r2SCAN (VASP) run on cubic Ag (space group Fm-3m, No. 225), Sn on Ag's site at the coherent twin boundary on (111) finished: Bader charge of Sn at the site nearest the fault plane = 0.3 e, minimum Sn–Ag separation for the site nearest the fault plane = 2.936 angstrom, off-center displacement of Sn at the site closest to the fault plane = 0.00 angstrom, QTAIM charge of Sn at a site remote from the fault = 0.3 e, smallest tin–silver separation well away from the fault = 2.935 angstrom, Sn off-site displacement (far from the fault plane) = 0.00 angstrom
DFT-r2SCAN run on α-SnO, Na(Sn)–H(i) complex, q = 0 finished: Bader charge of one Sn atom 4.3 Å from the defect center = 1.32 e, Sn Bader charge averaged over 2 atoms located 4.6 Å from the center of the defect = 1.31 e, Bader charge of one O atom 4.6 Å from the defect center = -1.32 e
DFT-r2SCAN run on cubic ZrN (space group Fm-3m, No. 225), added Sn atom, kick-out configuration on an N site finished: QTAIM atomic charge q(Sn) = -0.66 e, magnetic moment on the Sn atom = 0 μ_B, Ω_rel = 32.3 Å3, shortest tin-nitrogen distance = 2.02 angstrom, shortest tin-zirconium distance = 2.52 angstrom